Simulation summary

Within r2SCAN shifted to the HSE06 gap, zirconium pyroarsenate (Pnnm, No. 58) is found to have an onset of direct absorption at 1 per μm of 6.13 eV, a calculated onset above band gap of 0.55 eV, an onset of direct absorption at 10 per μm of 6.85 eV, a direct absorption at 589 nm of 0.00 per μm and an efficiency of an ideal solar cell 0.5 μm thick by direct absorption of 0.0 %.
Na6UO6 (R-3, No. 148) was studied in r2SCAN shifted to the HSE06 gap, where its onset of direct absorption at 1 per μm equals 4.38 eV, its calculated onset above band gap equals 0.16 eV, its onset of direct absorption at 10 per μm equals 5.19 eV, its direct absorption at 589 nm equals 0.00 per μm and its efficiency of an ideal solar cell 0.5 μm thick by direct absorption equals 0.0 %.
HgZn(AsO4)(OH) (Pnma, No. 62) was studied in r2SCAN shifted to the HSE06 gap, where its onset of direct absorption at 1 per μm equals 4.00 eV, its calculated onset above band gap equals 0.69 eV, its onset of direct absorption at 10 per μm equals 4.84 eV, its direct absorption at 589 nm equals 0.00 per μm and its efficiency of an ideal solar cell 0.5 μm thick by direct absorption equals 0.2 %.
Within r2SCAN shifted to the HSE06 gap, Sr6CaSn(BO3)6 (R-3) is found to have an onset of direct absorption at 1 per μm of 6.35 eV, a calculated onset above band gap of 0.47 eV, an onset of direct absorption at 10 per μm of 7.27 eV, a direct absorption at 589 nm of 0.00 per μm and an efficiency of an ideal solar cell 0.5 μm thick by direct absorption of 0.0 %.
Within r2SCAN shifted to the HSE06 gap, Ce4HfO10 (R-3m, No. 166) is found to have an onset of direct absorption at 1 per μm of 3.47 eV, a calculated onset above band gap of 0.33 eV, an onset of direct absorption at 10 per μm of 3.79 eV, a direct absorption at 589 nm of 0.00 per μm and an efficiency of an ideal solar cell 0.5 μm thick by direct absorption of 1.8 %.
lithium gallate (Pna2_1, No. 33) was studied in r2SCAN shifted to the HSE06 gap, where its onset of direct absorption at 1 per μm equals 5.13 eV, its calculated onset above band gap equals 0.04 eV, its onset of direct absorption at 10 per μm equals 5.56 eV, its direct absorption at 589 nm equals 0.00 per μm and its efficiency of an ideal solar cell 0.5 μm thick by direct absorption equals 0.0 %.
Within r2SCAN+U shifted to the HSE06 gap, AlCrO3 (R-3) is found to have an onset of direct absorption at 1 per μm of 5.36 eV, a calculated onset above band gap of 0.06 eV, an onset of direct absorption at 10 per μm of 5.53 eV, a direct absorption at 589 nm of 0.00 per μm and an efficiency of an ideal solar cell 0.5 μm thick by direct absorption of 0.0 %.
LiYCl4 (I4_1/a, No. 88) was studied in r2SCAN shifted to the HSE06 gap, where its onset of direct absorption at 1 per μm equals 5.97 eV, its calculated onset above band gap equals 0.04 eV, its onset of direct absorption at 10 per μm equals 6.21 eV, its direct absorption at 589 nm equals 0.00 per μm and its efficiency of an ideal solar cell 0.5 μm thick by direct absorption equals 0.0 %.
Within r2SCAN+rVV10 shifted to the HSE06 gap, C9H24Ga2N2 (P2/c, No. 13) is found to have an onset of direct absorption at 1 per μm of 6.18 eV, a calculated onset above band gap of 0.06 eV, an onset of direct absorption at 10 per μm of 6.84 eV, a direct absorption at 589 nm of 0.00 per μm and an efficiency of an ideal solar cell 0.5 μm thick by direct absorption of 0.0 %.
Within r2SCAN shifted to the HSE06 gap, Cs2BaTa2O7 (I4/mmm) is found to have an onset of direct absorption at 1 per μm of 4.65 eV, a calculated onset above band gap of 1.09 eV, an onset of direct absorption at 10 per μm of 5.17 eV, a direct absorption at 589 nm of 0.00 per μm and an efficiency of an ideal solar cell 0.5 μm thick by direct absorption of 0.0 %.
Within r2SCAN+rVV10 shifted to the HSE06 gap, C21H15FO (C2, No. 5) is found to have an onset of direct absorption at 1 per μm of 3.15 eV, a calculated onset above band gap of 0.03 eV, an onset of direct absorption at 10 per μm of 3.20 eV, a direct absorption at 589 nm of 0.00 per μm and an efficiency of an ideal solar cell 0.5 μm thick by direct absorption of 2.3 %.
Within r2SCAN+rVV10 shifted to the HSE06 gap, C17H13NO (P-1, No. 2) is found to have an onset of direct absorption at 1 per μm of 3.04 eV, a calculated onset above band gap of 0.12 eV, an onset of direct absorption at 10 per μm of 3.21 eV, a direct absorption at 589 nm of 0.00 per μm and an efficiency of an ideal solar cell 0.5 μm thick by direct absorption of 4.3 %.